bare m-ZrO2(-111) surface, ordered monolayer of the thiol C11H24OS (R-SH → RS* + H*, R = 11-hydroxyundecyl, H* on a surface anion), surface density 2.25 molecules per nm², 1 in each cell
functional: rev-vdW-DF2
remark: this kind of calculation missed its lab check; such changes were mostly too negative
work function shift ΔΦ on coating (vacuum-level step, excluding band bending): -1.26 eV

bare tetragonal SrTiO3(001), SrO-ended, ordered monolayer of the sulfonic acid C18H38O3S (R-SO3H → RSO3* + H*, R = octadecyl, H* on a surface anion), surface density 3.3 molecules per nm², 1 in each cell
functional: rev-vdW-DF2
remark: this kind of calculation missed its lab check; such changes were mostly too negative
work function shift ΔΦ on coating (vacuum-level step, excluding band bending): 1.18 eV